## orthorhombic Cu2 Lu2 Mg1 Zn1 (Cmcm, No. 63)
r²SCAN results
volume: 18 Å³ per atom

## ReCoNi2 (Pmmn)
r²SCAN results
volume: 11 Å³ per atom

## cubic cobalt(II) sulfide (F4̄3m, No. 216)
HSE results
calculated band gap: 2.8 eV

## monoclinic F4 Ga1 V1 (C2/m, No. 12)
r²SCAN results
volume: 13 Å³ per atom

## Nb5AuGaB (Fmmm)
GGA-PBE results
magnetic moment: 0.0 μB per atom

## monoclinic La1 O6 Pa1 Ra2 (C2/m, No. 12)
HSE results
magnetic moment: 0.0 μB per atom

## antifluorite lithium oxide
r²SCAN0 results
formation energy: -2.0 eV per atom
experiment: formation enthalpy -143.1 kcal/mol, or -2.068 eV/atom (298.15 K)

## tetragonal H1 Mn4 Na1 Te4 (I4̄, No. 82)
r²SCAN results
largest atomic moment: 3.92 μB
magnetisation: 0.00 T
lead of parallel spins over the best other order: -179.7 meV per magnetic atom

## LiVS2 (R-3m)
r²SCAN results
magnetic moment: 0.0 μB per atom

## antifluorite silver telluride
r²SCAN+rVV10 results
magnetic moment: 0.0 μB per atom

## orthorhombic antimony selenoiodide (Pnma, No. 62)
HSE results
calculated least direct gap: 2.09 eV

## monoclinic Cs2 Li1 S4 Sb1 (C2, No. 5)
GGA-PBE results
formation energy: -0.9 eV per atom

## KBrF2 (R-3m)
GGA-PBE results
formation energy: -1.8 eV per atom

## orthorhombic octasulfur monoxide (Cmc2₁, No. 36)
r²SCAN+D4 results
density: 1.94 g/cm³
energy above competing phases: 68 meV/atom
experiment: S8O (Pca21): density 2.13 g/cm³

## Lu4(CN2)3Cl6 (P1)
GGA-PBE results
volume: 23 Å³ per atom

## SiAs2 (P-3m1)
r²SCAN+rVV10 results
magnetic moment: 0.0 μB per atom

## tetragonal As4 Ba1 Mg1 Mn4 (I4mm, No. 107)
r²SCAN results
density: 5.12 g/cm³
energy above competing phases: 41 meV/atom
cohesive energy: 3.55 eV/atom
states at Fermi level: 0.13 per eV per atom

## trigonal Hf1 Sb4 Zr4 (P3̄1m, No. 162)
r²SCAN results
volume: 22 Å³ per atom

## orthorhombic Cs1 K4 O3 Rb1 (Ama2, No. 40)
HSE results
calculated band gap: 3.2 eV

## orthorhombic As1 Ho1 Se1 (Pnma, No. 62)
r²SCAN results
density: 8.02 g/cm³
energy above competing phases: -30 meV/atom
states at Fermi level: 0.00 per eV per atom

## monoclinic Ga4 Li1 O8 V1 (C2/m, No. 12)
r²SCAN+U results
volume: 10 Å³ per atom

## RbAuBr4 (P21/c), gap: HSE06, wavelength: 589, thickness: 500
r²SCAN+rVV10 with independent particles and HSE06's gap results
electronic permittivity by independent particles: 4.62

## tetragonal B1 La1 N2 (I4/mcm, No. 140)
HSE results
calculated band gap: 2.4 eV

## trigonal Ba3 Nb2 O9 Sr1 (P321, No. 150)
r²SCAN results
formation energy: -3.2 eV per atom